{"compound": "Cs2MoBr6", "space_group": "P-3m1", "method": "PBEsol", "ΔHf [eV atom⁻¹]": -1.30}
{"compound": "Ca2LuGeN", "space_group": "P4/mmm", "method": "r2SCAN", "density of states within about 0.4 eV of the Fermi energy [states/eV per atom]": 0.058}
{"compound": "TaNbCrMoC2", "space_group": "P3m1", "system": "1/1 superlattice", "method": "LDA", "remark": "doubtful: it includes the strain energy of another functional's geometry", "ΔHf [eV atom⁻¹]": -0.32}
{"compound": "MgZnSn2Sb4", "space_group": "I-4", "system": "1/1 superlattice", "method": "TASK", "calculated energy band gap [eV]": 0.82}
{"compound": "SiSSe", "space_group": "C2/m", "method": "r²SCAN+D3(BJ)", "calculated energy band gap [eV]": 2.52}
{"compound": "CaCe3Se2S2", "space_group": "Cmmm", "system": "1 + 1 superlattice", "method": "r2SCAN", "remark": "doubtful: it includes the strain energy of another functional's geometry", "ΔHf [eV atom⁻¹]": -2.13}
{"compound": "Zn2HfSnO6", "space_group": "R3", "system": "2 + 2 superlattice", "method": "r2SCAN", "calculated energy band gap [eV]": 3.05}
{"compound": "MgZrO3", "space_group": "R3c", "method": "HSE06", "volume [Å3/atom]": 11.4}
{"compound": "Mn10FeCo", "space_group": "Cmmm", "system": "1/1 superlattice", "method": "MACE-MPA-0 (machine-learned potential)", "bulk modulus B0 [GPa]": 144}
{"compound": "SrPt2Ge", "space_group": "R-3m", "method": "TPSS", "density of states within about 0.4 eV of the Fermi energy [states/eV per atom]": 0.434}
{"compound": "TaNi2", "space_group": "I4/mmm", "method": "MS2", "remark": "doubtful: it includes the strain energy of another functional's geometry", "ΔHf [eV atom⁻¹]": -0.28}
{"compound": "Ni6SiGe", "space_group": "Fm-3m", "system": "1 + 1 superlattice", "method": "MACE-MPA-0 (machine-learned potential)", "bulk modulus B0 [GPa]": 198}
{"compound": "Co8FeAg", "space_group": "P2/m", "system": "1/1 superlattice", "method": "PBEsol", "mass density [g/cm³]": 9.440, "avg. NN distance rNN [angstrom]": 2.433, "a-axis length [angstrom]": 4.370, "b [angstrom]": 2.514, "c [angstrom]": 10.28, "angle β between the conventional lattice vectors a and c [°]": 98.28}
{"compound": "Ta5V5Cu2", "space_group": "Pmma", "system": "2/2 superlattice", "method": "PBEsol", "ΔHf [eV atom⁻¹]": 0.11}
{"compound": "LaAg2Al2", "space_group": "I4/mmm", "method": "LAK", "density of states within about 0.4 eV of the Fermi energy [states/eV per atom]": 0.562}
{"compound": "CsKAgF5", "space_group": "Pmmm", "system": "1/1 superlattice", "method": "PET-MAD-S 1.6 (machine-learned potential)", "bulk modulus B0 [GPa]": 22}
{"compound": "TiNi2SiGe", "space_group": "I4mm", "system": "1 + 1 superlattice", "method": "PBEsol", "volume [Å3/atom]": 13.1}
{"compound": "Ca2SiGeO6", "space_group": "Fm-3m", "system": "1/1 superlattice", "method": "DD-r²SCANH", "calculated energy band gap [eV]": 5.61}
{"compound": "Fe3Pd2Pt2Ni", "space_group": "P4/nmm", "system": "2/2 superlattice", "method": "PBEsol", "ΔHf [eV atom⁻¹]": -0.12}
{"compound": "L12 TaRh3", "method": "HISS", "density of states within about 0.4 eV of the Fermi energy [states/eV per atom]": 0.317}
{"compound": "Cu2SnSb", "space_group": "P-6m2", "method": "PBEsol", "density of states within about 0.4 eV of the Fermi energy [states/eV per atom]": 0.368}
{"compound": "InSeH", "space_group": "Pm", "method": "LDA", "remark": "doubtful: it relaxed to a cell whose proportions differ from the given one's by over 8%", "calculated energy band gap [eV]": 1.43}
{"compound": "MnSe", "space_group": "P6_3/mmc", "method": "TASK", "remark": "not the ground state", "density of states within about 0.4 eV of the Fermi energy [states/eV per atom]": 0.227, "DOS spin polarization near EF [%]": 26.78, "max. atomic spin moment ms [μ_B]": 4.503}
{"compound": "SiP", "system": "2D sheet, 2L, parallel, top-layer P over bottom-layer Si", "method": "HSEsol", "E_vac − E_VBM [eV]": 6.00}
{"compound": "TiVB2", "space_group": "Pmc21", "system": "2 + 2 superlattice", "method": "r2SCAN", "ΔHf [eV atom⁻¹]": -0.89}
{"compound": "Mn2CoNiSi2", "space_group": "Pmc2_1", "system": "1/1 superlattice", "method": "LDA", "density of states within about 0.4 eV of the Fermi energy [states/eV per atom]": 0.628, "DOS spin polarization near EF [%]": -27.15, "max. atomic spin moment ms [μ_B]": 2.853}
{"compound": "Co2V2Se3S3", "space_group": "P-1", "system": "2/2 superlattice", "method": "MACE-MPA-0 (machine-learned potential)", "volume [Å3/atom]": 16.7}
{"compound": "CuAgP2N4", "space_group": "P222_1", "system": "2/2 superlattice", "method": "PBEsol", "conduction-band effective mass [m₀]": 0.43}
{"compound": "Mg2Zn4S4TeSe", "space_group": "Cm", "method": "HSE03", "calculated energy band gap [eV]": 1.82}
{"compound": "Ca2CdZnSe2S2", "space_group": "Pmm2", "system": "1/1 superlattice", "method": "PBEsol", "ΔHf [eV atom⁻¹]": -1.17}
{"compound": "CdNiSn2N4", "space_group": "I-4", "system": "1/1 superlattice", "method": "BEEF-vdW", "density of states within about 0.4 eV of the Fermi energy [states/eV per atom]": 0.322, "DOS spin polarization near EF [%]": -89.39, "max. atomic spin moment ms [μ_B]": 1.376}
{"compound": "Lu3InC", "space_group": "Pm-3m", "method": "mBEEF", "remark": "doubtful: it includes the strain energy of another functional's geometry", "ΔHf [eV atom⁻¹]": -0.64}